Computed values

Task: estimate the r2SCAN+rVV10 result for C$_{17}$H$_{19}$NO$_{2}$ [P2$_{1}$].
Answer: B/G 2.06, speed of longitudinal sound waves 3.78 km/s, shear sound velocity 2.05 km/s, average speed of sound 2.29 km/s, Θ$_{D}$ 336 K and κ$_{L}$,min 1.1 W/(m K)